Calculated properties

| compound | symmetry | case | theory | remark | result |
|---|---|---|---|---|---|
| Pd | Fm-3m | interstitial H, another low site, H next to 6 Pd, 1.96 Å from the nearest ideal Pd site | r2SCAN+rVV10 on rescaled r2SCAN geometries | not checked against measurements; run without spin, though r2SCAN would give the crystal moments | energy relative to the most stable r2SCAN site (H with 4 Pd neighbors) excluding zero-point energy -0.02 eV |
| Ta2AlC | #194 | interstitial H (H_i), other low-energy H site, coordination 3 Ta + 3 Al + 1 C, distance to nearest ideal Ta position 2.09 Å | r2SCAN | not checked against measurements | relative energy E_rel with respect to the site most favoured by r2SCAN (H with 3 Al and 2 Ta neighbours, no zero-point correction) 0.01 eV |
| ZrSi2 (zirconium disilicide) | #63 | interstitial H (H_i), another low-lying interstitial site, hydrogen adjacent to 1 silicon and 2 zirconium atoms, 1.47 Å from the nearest silicon position in the perfect crystal | r2SCAN | not checked against measurements | relative energy E_rel with respect to the site most favoured by r2SCAN (H with 2 Si and 2 Zr neighbours, no zero-point correction) 0.02 eV |
| Mo | Im-3m | interstitial Cl, another low site, Cl next to 6 Mo, 1.58 Å from the nearest ideal Mo site | PBEsol on rescaled r2SCAN geometries | not checked against measurements | energy relative to the most stable r2SCAN site (Cl with 4 Mo neighbors) excluding zero-point energy 0.11 eV |
| Rh (rhodium) | #225 | interstitial I (I_i), another low site, I takes a site of Rh and pushes that atom out, I next to 9 Rh, host Rh displaced off the lattice sites, 0.56 Å from the nearest ideal Rh site | r2SCAN+rVV10 on rescaled r2SCAN geometries | not checked against measurements; the small cell strains the interstitial, raising its energy | energy relative to the most stable r2SCAN site (I with 6 Rh neighbors) excluding zero-point energy 0.04 eV |
| MoN (molybdenum mononitride) | #62 | interstitial H (H_i), another low-lying interstitial site, hydrogen adjacent to 3 molybdenum and 4 nitrogen atoms, 1.73 Å from the nearest molybdenum position in the perfect crystal | PBEsol on rescaled r2SCAN geometries | not checked against measurements | relative energy E_rel with respect to the site most favoured by r2SCAN (H with 3 Mo and 4 N neighbours, no zero-point correction) -0.03 eV |
| Ti2N (dititanium nitride) | #136 | interstitial C (C_i), additional low-lying site, C in 6-fold Ti coordination, offset by 1.78 Å from the nearest unrelaxed Ti position | RPBE on rescaled r2SCAN geometries | not checked against measurements; the lowest interstitial has a host atom off its site, which may take a high barrier to reach | relative energy (above r2SCAN's most stable site, which has C next to 6 Ti, host N displaced off the lattice sites; without zero-point energy) 0.07 eV |
| CoSi (cobalt monosilicide) | #198 | interstitial C (C_i), a further low-energy position, C adjacent to 3 Co and 3 Si, 1.77 Å off the closest undisplaced Si site | r2SCAN | not checked against measurements | relative energy E_rel with respect to the site most favoured by r2SCAN (C with 2 Si and 3 Co neighbours, no zero-point correction) 0.08 eV |
| NiAl (nickel monoaluminide) | #221 | interstitial O (O_i), another low-lying interstitial site, oxygen adjacent to 2 aluminum and 4 nickel atoms, 1.43 Å from the nearest aluminum position in the perfect crystal | r2SCAN | not checked against measurements | relative energy E_rel with respect to the site most favoured by r2SCAN (O with 2 Al and 2 Ni neighbours, no zero-point correction) 0.02 eV |
| Al3Sc | Pm-3m | interstitial Cl, another low site, Cl next to 3 Al and 1 Sc, 1.67 Å from the nearest ideal Al site | PBEsol on rescaled r2SCAN geometries | not checked against measurements | relative energy (above r2SCAN's most stable site, which has Cl next to 4 Al and 2 Sc, host Al displaced off the lattice sites; without zero-point energy) 0.04 eV |
| RuSi | Pm-3m | interstitial O, another low site, O next to 2 Si and 2 Ru, 1.60 Å from the nearest ideal Si site | PBEsol on rescaled r2SCAN geometries | not checked against measurements | energy relative to the most stable r2SCAN site (O with 2 Si neighbors) excluding zero-point energy -0.14 eV |
| TaN (tantalum nitride) | #189 | interstitial Cl (Cl_i), alternative low-energy site, Cl kicks out a host N atom and occupies its site, coordinated by 5 Ta and 6 N, 0.16 Å from the nearest ideal N position, with host N displaced off-lattice | PBEsol on rescaled r2SCAN geometries | not checked against measurements; the small cell strains the interstitial, raising its energy | ΔE without ZPE vs. the lowest-energy r2SCAN site (Cl next to 5 Ta and 3 N, host N off-lattice) 0.05 eV |